First-principles data

We ran PBE on CsKAgSbCl6 (F-43m) (remark: doubtful: it includes the strain energy of another functional's geometry) and found that its formation energy referenced to the Fm-3m phases of Cs2AgSbCl6 and K2AgSbCl6 is 0.887 meV per atom.